Formula; Space group; Case; Method; Result
rhombohedral CaRu2HfO6; R32; -; DFT (PBE); "crystal density 7.632 g/cm³; ⟨dNN⟩ 2.040 Å; a-axis lattice constant 5.662 Å; lattice constant c 12.15 Å; mean bond length between the Ru site and its 6 nearest neighbours 2.049 Å"
CdSn3O4; -; ultrathin sheet; DFT (PBE); "a-axis lattice constant 4.249 Å; lattice parameter b 7.425 Å; ⟨dNN⟩ 2.196 Å; separation of the outermost nuclei along the surface normal 2.299 Å"
Mg4ZrSnO8; P2/m; -; MACE-MPA-0+D3(BJ) (machine-learned potential); V/N 11.5 Å³ per atom
trigonal LaBiGa2O6; P-3m1; -; DFT (PBE); directionally averaged hole effective mass (harmonic mean) 2.333 mₑ